DFT results

Compound & Symmetry & Case & Functional & Remark & Result \\
\hline
quartz (silica) & P3$_2$21 & sulfur-fluorine pair (S$_\text{O}$–F$_\text{O}$), total magnetization (μB): 1 for q = 0, 0 for q = -1, metastable minimum for q = -1 & HSE06 hybrid DFT & one charge is never the lowest (negative U); such values missed their lab check & relaxation energy (charge 0, from the geometry of charge -1) 2.61 eV; relaxation energy (charge -1, from the geometry of charge 0) 1.75 eV \\
Si (silicon) & - & sodium-gold pair (Na$_\text{i}$–Au$_\text{Si}$), μ$_{tot}$(q = +1) = 1 μB, μ$_{tot}$(q = 0) = 0 μB & DD-r2SCAN & the spin is unsure; such values missed their lab check & relaxation energy (charge +1, from the geometry of charge 0) 0.12 eV; Huang Rhys factor (charge +1, from the geometry of charge 0) 5.8; effective phonon energy (charge +1, along the +1/0 configuration coordinate) 20 meV; relaxation energy (charge 0, from the geometry of charge +1) 0.12 eV; Huang Rhys factor (charge 0, from the geometry of charge +1) 5.8; effective phonon energy (charge 0, along the +1/0 configuration coordinate) 20 meV \\
monoclinic HfO2 & P21/c & Mg on Hf's site next to a vacancy of O, on the O site with 3 Hf neighbours at a mean 2.08 Å, net spin 1 μB at charge -1 and 0 μB at charge -2, in a metastable form at charge -2 & DD-r2SCAN & such values missed their lab check & relaxation energy (charge -1, from the geometry of charge -2) 1.06 eV; Huang Rhys factor (charge -1, from the geometry of charge -2) 31; effective phonon energy (charge -1, along the -1/-2 configuration coordinate) 29 meV; relaxation energy (charge -2, from the geometry of charge -1) 0.95 eV; Huang Rhys factor (charge -2, from the geometry of charge -1) 28; effective phonon energy (charge -2, along the -1/-2 configuration coordinate) 27 meV \\